Calculated properties

compound	space group	functional	volume [Å³/atom]
intermetallic Ru$_2$CoAl	P4/mmm	PET-OMat-S (machine-learned potential)	12.9
SnGe$_3$P$_4$	R$\bar{3}$m	rev-vdW-DF2	23.1